Simulation summary

At the PBEsol+D3(BJ) level, LiPO2 in P21/m (remark: doubtful: it relaxed to a cell whose proportions differ from the given one's by over 8%) shows a ΔHf of -1.78 eV per atom.
At the DFT (r2SCAN) level, the manganese aluminum silicide MnAlSi in Pnma shows a ΔHf of -0.27 eV per atom.
According to MS2, ZrAu3S4 in P-43m has a ΔHf of -0.33 eV per atom.
At the DFT (r2SCAN) level, Th2NAsO in Cm shows a ΔHf of -2.55 eV per atom.